First-principles data

Compound  Space group  Case  Method  Remark  Result
bromellite (BeO)  -  P at the O position, charge-neutral, 1 unpaired spin  HSE06  its small supercell probably lowers the symmetry; from a small supercell, whose images affect the defect strongly  distance from P to Be (the 4th nearest Be) 2.01 Å; stretching force constant between P and Be (the 4th nearest Be) 7.0 eV/Å²
AlHF2 adsorbed on the Al/Rh-terminated RhAl(110) surface  -  -  rev-vdW-DF2  this method missed its lab check on binding energies  harmonic free energy of adsorption at 10 Pa (200 °C) -1.34 eV; harmonic free energy of adsorption at 10 Pa (300 °C) -1.09 eV; harmonic free energy of adsorption at 10 Pa (400 °C) -0.84 eV
amorphous SiO2 with 4.1 OH per nm²  -  reaction O-[C5H15N2Si]* + MoCl5 → O-MoCl4* + [C5H15N2Si]Cl at a full inhibitor layer of tris(dimethylamino)(methyl)silane (bound by SiMe(NMe2)3 + H* → SiC5H15N2* + C2H7N; 1.4 per nm²), less one molecule per cell,, 1.45 nm² cell  optB88-vdW//r2SCAN+rVV10  not checked against measurements; one patch of a glass that a learned potential made; the slab has a lower form  transition-state energy (relative to the separated reactants) 1.59 eV; activation barrier (from the adsorbed state) 3.05 eV; reaction energy (from the separated reactants to the adsorbed products) -0.39 eV; reaction energy (from the separated reactants to the separated products) 0.52 eV
cleavage of the Ga–Sb bond by HCl in water for the Ga(OH)2(H2O)-SbH2 cluster model of GaSb  -  microsolvated by 3 additional H2O, c(preassociated etchant) = 1 mol/L, entering ligand first adds to the metal center  ωB97M-V/SMD//B3LYP-D4  this method missed its lab check; includes the metal's uptake of water; the metal may hold too few waters  electronic energy of the reactant complex relative to the separated reactants -102.3 kJ/mol; electronic energy of the first transition state relative to the separated reactants (Ga-Cl forms) -81.3 kJ/mol; electronic energy of the first intermediate relative to the separated reactants (with the bond whole and a new group other than water on the metal) -113.9 kJ/mol; electronic energy of the second transition state relative to the separated reactants (2 H transfers) 3.2 kJ/mol; electronic energy of the second intermediate relative to the separated reactants (with the bond whole and a new group other than water on the metal) -39.2 kJ/mol; electronic energy of the third transition state relative to the separated reactants (Ga-O forms and Ga-Sb breaks) -34.9 kJ/mol
amorphous InGaZnO4 (cooled at 270 K/ps)  -  O atom (bonded to 1 In, 2 Ga and 1 Zn; 3.73 Å from the defect) at interstitial H (charge -1; as H on metal; nearest metals In at 1.8 Å, In at 2.8 Å, Zn at 3.1 Å, Ga at 3.1 Å and Zn at 3.3 Å)  r2SCAN  such values missed their lab check; a learned potential made the glass; usually not the lowest form at this charge  quadrupole coupling C_Q of ¹⁷O 3.34 MHz; field-gradient asymmetry η 0.78
elementary step Mo(NH)Br* → Mo(NH)* + Br* on β-Mo2N(001) (Mo/N termination)  -  -  r2SCAN+rVV10//rev-vdW-DF2  this method puts whole depositions too far uphill; the program warned about an electronic state  reaction energy (each species adsorbed separately) 0.72 eV
wurtzite AlN with Ga on 50% of the cation sites  -  stress-free, one quasi-random Al24Ga24N48 cell  HSE06  the same calculation in r2SCAN+rVV10 missed its lab check  electromechanical coupling kt² 3.3 %
individual Ir ad-atom on Ir(111) whose topmost layer has one in four atoms replaced by Ga  -  -  r2SCAN+rVV10  not checked against measurements; the added element's arrangement is assumed  hopping diffusion barrier in the easiest direction 0.371 eV; barrier for exchange with a surface atom 0.579 eV
CF2/(2×1)-O/Mo(110) with half a monolayer of threefold-site O  -  molecular adsorption, coverage 0.89 nm⁻²  r2SCAN+rVV10  not checked against measurements  adsorption energy (negative if bound) -2.36 eV
a shorted capacitor of tetragonal (P4mm) PbTiO3 (001) between Pt(001) electrodes  -  21 cation planes thick, ending in PbO, fcc Pt strained to fit the film, abrupt single-domain model  r2SCAN+rVV10  the same calculation in HSE06 missed its lab check  electron barrier (interface that the polarization points away from) 1.26 eV; electron barrier (interface that the polarization points toward) 0.92 eV; hole barrier (interface that the polarization points away from) 0.77 eV; hole barrier (interface that the polarization points toward) 1.11 eV
Sn at the Σ7 [0001] symmetric tilt grain boundary with (21-30) boundary plane in hcp Ru  -  Ru-site substitution, solute areal density 3.28 nm⁻²  PBEsol + Landauer transport  the same calculation in r2SCAN missed its lab check on pure metals' clean boundaries; may not be converged  specific resistance added to the clean boundary's 0.296 fΩ m²; specific resistance 0.876 fΩ m²; mean electron reflection probability 56.1 %; Landauer conductance per area 0.6403 ×10¹⁵ S/m²
gas-phase dissociative ionization e⁻ + GeH2(vinyl) → GeH(vinyl)⁺ (rearranged) + H + 2 e⁻  -  -  B2GP-PLYP-D3(BJ)//ωB97X-D3(BJ)  not checked against measurements  thermochemical threshold energy at 0 K 9.55 eV
single gas-phase pair of neutral Ca and Tl atoms  -  most stable electronic state found, E = 0 for the dissociated atoms  scalar-relativistic Hartree-Fock  not checked against measurements  interaction energy (0.3 Å apart) 9248.9 eV; interaction energy (0.35 Å apart) 6228.6 eV; interaction energy (0.4 Å apart) 4302.7 eV; interaction energy (0.45 Å apart) 3050.4 eV; interaction energy (0.5 Å apart) 2225.7 eV; interaction energy (0.6 Å apart) 1265.6 eV
fluorite-type CoSi2  Fm-3m  W–vacancy pair moving on the Co sublattice, path: the lowest for long-range travel  r2SCAN  not checked against measurements  lowest principal value of the saddle's elastic dipole less the ground state's orientation average (positive if it expands the crystal) -1.0 eV; middle principal value of the saddle's elastic dipole less the ground state's orientation average (positive if it expands the crystal) 7.9 eV; highest principal value of the saddle's elastic dipole less the ground state's orientation average (positive if it expands the crystal) 14.7 eV
tetragonal (P42/nmc) HfO2 with Sn on 6.25% of the cation sites and uncompensated vacancies on 1.56% of the O sites  -  stress-free, one quasi-random Hf30Sn2O63 cell  LDA  not checked against measurements; the tetragonal cell is distorted, and is tetragonal only on average  mean optical permittivity 5.26
reaction [WO2(C2H4O2)(OH)2(H2O)] + C2H4O2 ⇌ [WO2(C2H4O2)2(OH)2] + H2O in aqueous solution  -  ligand, in any protonation state: acetate  ωB97M-V/SMD//B3LYP-D4 with 12 explicit outer waters plus a DLPNO-CCSD(T) correction found without them  not checked against measurements, and ωB97M-V/SMD's mean absolute error on binding constants is 1.8 log units  log10 of the equilibrium constant at 25 °C -0.6
rutile TiO2  P42/mnm  Al on Ti's site next to a vacancy of O, charge 0, spin 1/2, about C1 symmetry  HSE06  -  net spin on all the Al atoms 0.00 electrons; net spin on all the O atoms 0.05 electrons; net spin on all the Ti atoms 0.94 electrons
polar orthorhombic (Pca21) HfO2 with Sr on 3.12% of the cation sites and compensating vacancies on 1.56% of the O sites  -  (111) film, -3% biaxial strain, Hf31SrO63 SQS cell, single domain, axis 1 = long axis, axis 3 ∥ P (fluorite reference)  LDA  not checked against measurements  piezoelectric constant d33,f of a clamped film (along its normal) -3.97 pm/V
tetragonal (P42/nmc) Hf0.5Zr0.5O2 co-doped with Y on 6.25% and Ga on 6.25% of the cation sites, with compensating vacancies on 3.12% of the O sites  -  stress-free, Hf14Zr14Y2Ga2O62 SQS supercell, one configuration  r2SCAN  not checked against measurements  computed band gap (counting any defect levels) 4.49 eV
O interstitial close to the Si(110)/SiO2 interface  -  0.3 Å from interface 1 into the Si, q = +2: bonded to 3 Si, q = 0: bonded to 2 Si  r2SCAN  one site in one model; its depth differs with its charge; the same calculation in HSE06 missed its lab check  effective correlation energy U (charge +1) -1.49 eV
the Σ35 (513)[11-2] symmetric tilt grain boundary in fcc Au  -  -  r2SCAN  not checked against measurements  work of separation to the crystal's plain, relaxed faces 1.78 J/m²; work of cleaving the perfect crystal on the boundary's planes 2.18 J/m²
wurtzite-type Al0.67Sc0.33N with indium substituted on 16.7% of the cation sites  -  zero stress, one Al24Sc16In8N48 SQS supercell, coherent switching path through the planar layered-hexagonal structure  HSE06 on r2SCAN+rVV10 geometries  not checked against measurements  switching barrier 126.9 meV per formula unit
RhSi  Pnma  unsupported Ø 1.06 nm nanowire with [010] axial orientation, made, 20 atoms per unit cell, composition Rh10Si10  PBEsol on rescaled r2SCAN geometries  partly reconstructed from the ideal cut  density of states at the Fermi level 0.714 states/(eV atom)
the reaction AlH2F* → AlHF* + H* on Al/Ni-terminated NiAl(110)  -  -  r2SCAN+rVV10//rev-vdW-DF2  the same calculation in rev-vdW-DF2 missed its lab check  activation barrier from the adsorbed reactant 0.08 eV; energy of the transition state relative to the gas-phase reactant -2.32 eV